The (312) surface of MgCd2Te3 [Imm2] was studied in r²SCAN+rVV10, where its specific surface energy equals 0.41 J/m^2.

The (010) surface of Ag3AsS4 [Pmn21] was studied in r²SCAN+rVV10, where its specific surface energy equals 0.31 J/m^2.

Within DFT (r2SCAN), a double perovskite Ba2LuSbO6(210) slab is found to have a specific surface energy of 1.41 J/m^2.

a La2MgMnO6(11-20) slab [R-3] was studied in DFT (r2SCAN), where its specific surface energy equals 1.33 J/m^2.

a Ti3V2Si3(10-12) slab [P6_3/mcm] was studied in DFT (r2SCAN), where its specific surface energy equals 2.39 J/m^2.

Within DFT (r2SCAN), a double perovskite Sr2AlNbO6(210) slab is found to have a specific surface energy of 1.50 J/m^2.

a Sc6Co2In(010) slab [Immm] was studied in DFT (r2SCAN), where its specific surface energy equals 1.30 J/m^2.

a Bi2CuO4(102) slab [P4/ncc] was studied in r²SCAN+rVV10, where its specific surface energy equals 0.83 J/m^2.

a Sc3NiSi3(20-1) slab [C2/m] (spin polarization neglected) was studied in DFT (r2SCAN), where its specific surface energy equals 1.26 J/m^2.

a Ba3Mo2O7(001) slab [I4/mmm] was studied in DFT (r2SCAN), where its specific surface energy equals 0.47 J/m^2.

The (101) surface of Na2LiBe2F7 [P-421m] was studied in DFT (r2SCAN), where its specific surface energy equals 0.41 J/m^2.

a PaZnGa(10-10) slab [P6_3/mmc] was studied in DFT (r2SCAN), where its specific surface energy equals 1.53 J/m^2.

Within DFT (r2SCAN), a χ-Fe5C2(201) slab is found to have a specific surface energy of 2.30 J/m^2.

Within DFT (r2SCAN), a S4N4(321) slab [I-42m] is found to have a specific surface energy of 0.02 J/m^2.

a K3SbSe4(10-11) slab [R3c] was studied in r²SCAN+rVV10, where its specific surface energy equals 0.34 J/m^2.

Within DFT (r2SCAN), the (210) surface of Dy2Pd2In [P4/mbm] is found to have a specific surface energy of 1.31 J/m^2.

Within DFT (r2SCAN), the (010) surface of BiTaO4 [Pnna] is found to have a specific surface energy of 0.73 J/m^2.

a La2SiO5(10-1) slab [C2/c] was studied in r²SCAN+rVV10 (remark: perhaps lowered by a distortion), where its specific surface energy equals 0.99 J/m^2.

a MgGa2SiAs4(110) slab [I-42m] was studied in DFT (r2SCAN), where its specific surface energy equals 0.72 J/m^2.

The (010) surface of Cs4Rb2O [P21/m] was studied in DFT (r2SCAN) (remark: perhaps lowered by a distortion), where its specific surface energy equals 0.06 J/m^2.

Within DFT (r2SCAN), the (131) surface of Sc2Ir3Al [Cmmm] is found to have a specific surface energy of 2.04 J/m^2.

a MnNi3Ga(131) slab [Cmmm] was studied in DFT (r2SCAN), where its specific surface energy equals 2.01 J/m^2.

Within DFT (r2SCAN), the (10-1) surface of BaAl4O7 [C2/c] is found to have a specific surface energy of 1.36 J/m^2.

Within r²SCAN+rVV10, a Cd3AsCl3(001) slab [Pnma] is found to have a specific surface energy of 0.37 J/m^2.

Within r²SCAN+rVV10, an Ag2Se3(151) slab [Fdd2] (remark: may be polar) is found to have a specific surface energy of 0.40 J/m^2.

a Ho3GaS6(110) slab [Cmc2_1] was studied in r²SCAN+rVV10, where its specific surface energy equals 0.80 J/m^2.

Within DFT (r2SCAN), a Zr3PbN(011) slab [Cmcm] is found to have a specific surface energy of 1.55 J/m^2.

Within r²SCAN+rVV10, a Zr2CuSi4(111) slab [Cmcm] is found to have a specific surface energy of 2.06 J/m^2.

a TbS2(100) slab [P4/nmm] was studied in r²SCAN+rVV10 (remark: perhaps lowered by a distortion), where its specific surface energy equals 0.83 J/m^2.

a Nb5W3(01-18) slab [R-3m] was studied in DFT (r2SCAN), where its specific surface energy equals 2.66 J/m^2.

Within r²SCAN+rVV10, an ordered CdSe0.5S0.5(103) slab [I-42d] is found to have a specific surface energy of 0.70 J/m^2.

Within r²SCAN+U, a (11-1)-oriented surface of BiMnO(AsO4) [P-1] is found to have a specific surface energy of 0.59 J/m^2.